DFT results

tetragonal AlCo5 (space group P4/mmm, tetragonal); HSE06; magnetization M: 1.4 μB/atom
TiCoCuIr (space group F-43m); LDA; magnetization M: 0.2 μB/atom
cubic Fe4Co8Si3Ge (space group Pm-3m, cubic); r2SCAN; magnetization M: 1.5 μB/atom
tetragonal Fe2LuSrO5 (space group P4/mmm, tetragonal); HISS; magnetization M: 1.0 μB/atom
Mn6In2N (space group P4/mmm); LDA; magnetization M: 2.0 μB/atom
NdMgPO (space group R-3m), +1.6% biaxial strain in the (11-20) plane, other dimensions held; PBEsol; magnetization M: 0.8 μB/atom
cubic Laves phase Al2U, uniaxial strain ε = +1% along [001]; HSE06; magnetization M: 1.1 μB/atom
tetragonal ordered Fe3Sn0.5Si0.5 (space group P4/mmm, tetragonal), ferromagnetic (100) planes stacked antiferromagnetically; PBEsol; magnetization M: 0.2 μB/atom